According to PBEsol, the band of the antisymmetric C-H stretch of CH3 bonded to Hf (2 modes per cell) at the reacting site after the step O-H* + Hf(MeCp)2Me(OMe) → O-Hf(MeCp)Me(OMe)* + MeCpH on α-cristobalite SiO2(101) with 4.9 single silanols per nm² (1.6 nm² cell) (remark: the product may have lower forms) has a mean length of the stretching bonds of 1.106 Å.